Cl-terminated α-cristobalite SiO2(101) (4.9 Cl/nm²), tricarbonyl(trimethylenemethane)ruthenium adsorbed, 1.63 nm² cell; ωB97M-V//r²SCAN+rVV10 (remark: not checked against measurements); adsorption energy of the intact molecule, negative when bound: -0.53 eV